{"compound": "Ag8Ni", "space_group": "#139", "system": "shear strain of +6.75% between the [001] and [100] directions", "method": "DFT-PBEsol", "reflectance at 589 nm [%]": 81.55, "refractive index at 589 nm": 0.969, "extinction coefficient at 589 nm": 4.139, "extinction coefficient at 193 nm": 1.402}
{"compound": "AuNb2", "space_group": "#140", "method": "WC", "reflectance at 589 nm [%]": 58.99, "refractive index at 589 nm": 3.249, "extinction coefficient at 589 nm": 3.693, "refractive index at 193 nm": 1.755, "extinction coefficient at 193 nm": 1.729}
{"compound": "KNiO6I", "space_group": "P312", "method": "DFT-HSE06", "remark": "doubtful: two programs disagree under PBEsol", "reflectance at 589 nm [%]": 13.10, "extinction coefficient at 589 nm": 0.000, "refractive index at 193 nm": 1.529}
{"compound": "CoMn3W2", "space_group": "#166", "method": "DFT-r2SCAN", "reflectance at 589 nm [%]": 64.20, "refractive index at 589 nm": 3.166, "extinction coefficient at 589 nm": 4.245, "refractive index at 193 nm": 1.038, "extinction coefficient at 193 nm": 2.779}